Simulation summary

formula & space group & system & functional & result \\
\hline
In18MoN20 & Pmn21 & interstitial Cu & r²SCAN & volume that one added Cu atom takes up -0.5 Å³; change of the cell's net moment with one Cu atom added 0.00 μB \\
MnBiCa2O6 & Cmc21, no. 36 & - & HSE06 & calculated band gap 3.22 eV \\
TiAlAcSrO6 & R3m, no. 160 & - & HSE06 & volume 11.6 Å³/atom \\
Y2MgNiO6 & P21/c & - & HSE06 & calculated band gap 3.00 eV \\
Y8W11O46 & P2 & - & r2SCAN+U & density 6.23 g/cm³ \\
strontium selenite & P21/m, no. 11 & - & r2SCAN+rVV10 & density 4.76 g/cm³; energy above competing phases -134 meV/atom; cohesive energy 4.75 eV/atom \\
IrNb3 & Pm-3n, no. 223 & - & r²SCAN & magnetic moment 0.00 μB/atom \\
CuBiO2 & C2/c, no. 15 & - & r2SCAN+U+rVV10 & volume 16.4 Å³/atom \\
In8Ge7O28C & Cm, no. 8 & - & revTPSS & magnetic moment 0.00 μB/atom \\
AgPt8 & P-31m, no. 162 & - & r²SCAN & bulk modulus 250 GPa \\
In2Mg10O13 & P-1, no. 2 & ion: Cu, by: interstitial, directions: 1 & r2SCAN (on a learned potential's structures, which DFT didn't relax again where its forces were small, with any size correction from that potential's own relaxations) & migration barrier for interstitial Cu along the easiest path 4.17 eV \\
tantalum hemicarbide & P63mc, no. 186 & (10-10) facet & r²SCAN & surface energy 2.89 J/m2 \\
As2Se2S & C2/m, no. 12 & (102) facet & r2SCAN+rVV10 & surface energy 0.25 J/m2 \\
Ba2TiO3(TeO3) & R3 & - & r²SCAN & volume 15.2 Å³/atom \\
TaLaOF6 & P21, no. 4 & - & r2SCAN with spin-orbit coupling, ΔSCF scaled to measurement & energy of Bi³⁺'s A band in absorption 5.44 eV \\
Heusler AlCu2Sc & - & - & r²SCAN & mean energy of a set of vacancies 0.80 eV \\